| formula | symmetry | case | functional | remark | theoretical strength σ_th under biaxial loading (first maximum of true stress vs. strain) [GPa] | in-plane equibiaxial strain ΔL/L_0 at the stress peak [%] | ideal strength normalized by the biaxial modulus |
|---|---|---|---|---|---|---|---|
| Ru | Fm-3m | under equibiaxial tensile strain in the (100) plane, relaxed along the normal | r²SCAN | not checked against measurements; run without spin, though a magnetic state lies lower at the highest stress; in r2SCAN an instability sets in before the peak | 35.0 | 11.3 | 0.069 |